{"compound": "LiCN", "space_group": "Pmmn, #59", "method": "HSE06", "net magnetic moment μ [μ_B/atom]": 0.0}
{"compound": "CdFeOCl₃", "space_group": "P2/m, #10", "system": "transition: Néel", "method": "r2SCAN linear response, Monte Carlo", "linear-response Néel temperature TN [K]": 463}